Simulation summary

r2SCAN+rVV10 run on clean (001) surface of silicon with 2×1 periodicity, reaction SiHCl3(g) → SiCl3* + H* (dissociative adsorption) at the two atoms of one dimer (bare Ge and bare Ge), 2.36 nm² slab cell finished: length of the new Si-Ge bond in the product = 2.35 Å, length of the new H-Ge bond in the product = 1.54 Å
r2SCAN+rVV10 run on Ge(111)-H surface, reaction Si2H6(g) + H* → SiH3* + SiH4(g) (exchange with a surface group; the molecule's Si atom gives one of its own H atoms to the leaving group, and takes the surface's) at a surface Ge atom, 1.25 nm² slab cell finished: length of the new Si-Ge bond in the product = 2.38 Å, length of the new Si-H bond in the product = 1.49 Å